Calculated properties

We ran r2SCAN+rVV10//rev-vdW-DF2 on SiH3 adsorbed on Si-terminated CoSi2(111) precovered with 1.3 iPr-amd per nm² (1.49 nm² cell, iPr-amd: N,N'-diisopropylacetamidinate) (remark: the same calculation in rev-vdW-DF2 missed its lab check on clean surfaces; the clean surface's cell may differ in width) and found that its change in adsorption energy relative to the clean surface (positive = weaker binding) is 0.08 eV.